First-principles data

We ran r2SCAN on HSE06 geometries on a nitrogen self-interstitial in AlN (charge +1, spin 1, about Cs symmetry, nucleus: Al with 4 N at 1.84 to 1.89 Å, 1.89 Å from the atom with the most spin, mean of 2 alike) (remark: the isotropic part lacks core polarization) and found that its isotropic component of the aluminum-27 hyperfine interaction is 22.6 MHz and its ²⁷Al anisotropic hyperfine constant b (A∥ = a + 2b) is 4.28 MHz.
When the iron interstitial in α-Al₂O₃ (charge 0, spin 1, about S6 symmetry, nucleus: Al with 6 O at 1.85 to 1.98 Å, 2.79 Å from the atom with the most spin, mean of 6 alike) is calculated with PBEsol on HSE06 geometries (remark: the isotropic part lacks core polarization), the isotropic component of the aluminum-27 hyperfine interaction is -1.30 MHz and the ²⁷Al anisotropic hyperfine constant b (A∥ = a + 2b) is 0.84 MHz.